When the Σ29 (520)[001] symmetric tilt grain boundary in fcc Rh is calculated with r²SCAN (remark: this method missed its lab check), the GB energy is 1.619 J/m² and the V_exc per unit area is 0.36 Å.
When the Σ7 (41-50)[0001] symmetric tilt grain boundary in hcp Ru is calculated with GGA-PBEsol (remark: the same calculation in r2SCAN missed its lab check), the GB energy is 2.178 J/m².
We ran RPBE on the asymmetric 50.1° grain boundary (2 -3 0)/(-2 8 -7) (Σ39) in bcc W (remark: not checked against measurements) and found that its GB energy is 2.52 J/m².
We ran r²SCAN on the Σ19 (331)[1-10] symmetric tilt grain boundary in CsCl-type RuAl (remark: not checked against measurements) and found that its GB energy is 1.684 J/m² and its V_exc per unit area is 0.35 Å.
When the Σ17 (223)[1-10] symmetric tilt grain boundary in bcc Ta is calculated with r²SCAN (remark: this method missed its lab check; may depend on the cell's size), the GB energy is 1.184 J/m² and the V_exc per unit area is 0.08 Å.
We ran RPBE on the Σ33(441)[1-10] symmetric tilt boundary in a bcc Mo bicrystal (remark: the same calculation in r2SCAN missed its lab check) and found that its GB energy is 1.787 J/m².
When Ir (fcc) STGB Σ13 [001] (510) is calculated with r²SCAN (remark: this method missed its lab check), the GB energy is 1.893 J/m² and the V_exc per unit area is 0.39 Å.
When the Σ99 (557)[1-10] symmetric tilt grain boundary in fcc Al is calculated with r²SCAN (remark: this method missed its lab check), the GB energy is 0.527 J/m² and the V_exc per unit area is 0.33 Å.